{"formula": "unsupported (101) nanosheet comprising 6 cationic layers of t-ZrO2 (P42/nmc)", "case": "indexed on a 3.6 × 3.6 × 5.2 Å cell, with 2 H2O taken up on each face, doped with 2 Al for Zr and 1 O vacancy per 45 Å² cell, dopants in the outermost cation layer", "xc": "one-shot HSE06 on r²SCAN+rVV10 orbitals and geometries", "remark": "the same calculation in r2SCAN+rVV10 missed its lab check; includes a lasting rearrangement of the host; the doped film is only metastable with the dopants in the middle", "segregation energy from the film's middle (negative if favorable) [eV per Al]": -0.944}